Calculated properties

GGA-PBEsol predicts that MgHfIrGa [F-43m, cubic] has a Γ-point frequency of the computational cell's topmost phonon branch of 320.7 cm^-1.